Computed values

At the ωB97M-V//ωB97X-D3(BJ) level, the gas-phase dissociative ionization e⁻ + Rh(C5Me5)(CO)2 → Rh(CO)2 + C5Me5⁺ + 2 e⁻ (remark: not checked against measurements) shows a 0 K thermochemical threshold energy of 10.50 eV.

At the r2SCAN-D4//ωB97X-D3(BJ) level, the gas-phase ion-pair formation e⁻ + SeH(OEt) → SeH⁻ + OEt⁺ (rearranged) + e⁻ (remark: not checked against measurements) shows a 0 K thermochemical threshold energy of 6.28 eV.

At the r2SCAN-D4//ωB97X-D3(BJ) level, the gas-phase dissociative electron attachment e⁻ + B(O)Me → BO + CH3⁻ (remark: not checked against measurements) shows a 0 K thermochemical threshold energy of 4.73 eV.

At the ωB97M-V//ωB97X-D3(BJ) level, the dissociation of an isolated AlFBr₂ molecule into AlBr₂ and F⁻ upon capture of a free electron (remark: not checked against measurements) shows a 0 K thermochemical threshold energy of 3.21 eV.

According to PBE0-D3(BJ)//ωB97X-D3(BJ), the gas-phase dissociative electron attachment e⁻ + BH2(NHtBu) → BH(NHtBu) + H⁻ (remark: not checked against measurements) has a 0 K thermochemical threshold energy of 3.71 eV.

According to PBE0-D3(BJ)//ωB97X-D3(BJ), the dissociation of an isolated SiH(NiPr₂) molecule into Si(NiPr₂) and H⁻ upon capture of a free electron (remark: not checked against measurements) has a 0 K thermochemical threshold energy of 2.47 eV.

At the PBE0-D3(BJ)//ωB97X-D3(BJ) level, the gas-phase dissociative ionization e⁻ + Ru(EtCp)(CO)2 → Ru(EtCp)(CO) + CO⁺ + 2 e⁻ (remark: not checked against measurements) shows a 0 K thermochemical threshold energy of 16.40 eV.

According to r2SCAN-D4//ωB97X-D3(BJ), the gas-phase dissociative ionization e⁻ + MoCp(OMe) → Mo(OMe)⁺ + Cp + 2 e⁻ (remark: not checked against measurements) has a 0 K thermochemical threshold energy of 11.05 eV.

According to CCSD(T)//ωB97X-D3(BJ), the gas-phase electron-impact dissociative ionization e + TiCl(NH₂)₂ → Ti(NH₂)₂⁺ + Cl + 2e (remark: not checked against measurements) has a 0 K thermochemical threshold energy of 11.54 eV.

According to CCSD(T)//ωB97X-D3(BJ), the gas-phase dissociative ionization e⁻ + SiFCl → SiF + Cl⁺ + 2 e⁻ (remark: not checked against measurements) has a 0 K thermochemical threshold energy of 17.52 eV.

At the PBE0-D3(BJ)//ωB97X-D3(BJ) level, the gas-phase ion-pair formation e⁻ + RuCp(SiH3)(CO) → RuCp(CO)⁺ + SiH3⁻ + e⁻ (remark: not checked against measurements) shows a 0 K thermochemical threshold energy of 8.58 eV.

At the CCSD(T)//ωB97X-D3(BJ) level, the gas-phase reaction e + IrO₂F₂ → IrOF₂ + O⁺ + 2e (remark: not checked against measurements; some of this molecule's thresholds have a large triples correction) shows a 0 K thermochemical threshold energy of 16.68 eV.

At the r2SCAN-D4//ωB97X-D3(BJ) level, the gas-phase dissociative electron attachment e⁻ + SiMe2(OSiMe3)2 → (CH3)3SiOSi(CH3)OSi(CH3)3 + CH3⁻ (parent molecule: octamethyltrisiloxane) (remark: not checked against measurements) shows a 0 K thermochemical threshold energy of 3.86 eV.

At the ωB97M-V//ωB97X-D3(BJ) level, the gas-phase dissociative electron attachment e⁻ + YCl2(NHMe) → YCl(NHMe)⁻ + Cl (remark: not checked against measurements) shows a 0 K thermochemical threshold energy of 4.36 eV.

According to r2SCAN-D4//ωB97X-D3(BJ), the gas-phase dissociative electron attachment e⁻ + InMe2(dmae) → InMe(dmae)⁻ + CH3 (dmae: 2-dimethylaminoethoxo) (remark: not checked against measurements) has a 0 K thermochemical threshold energy of 1.22 eV.

According to CCSD(T)//ωB97X-D3(BJ), the reaction SiF₂Cl₂(g) + e⁻ → SiF₂Cl⁺(g) + Cl⁻(g) + e⁻ (remark: not checked against measurements) has a 0 K thermochemical threshold energy of 9.94 eV.